## tetragonal ordered Hg0.2Zn0.8S (I-4)
rSCAN results
calculated bandgap: 1.88 eV

## monoclinic HgSn2Pb3S6 (C2/m)
PBEsol0 results
calculated bandgap: 1.03 eV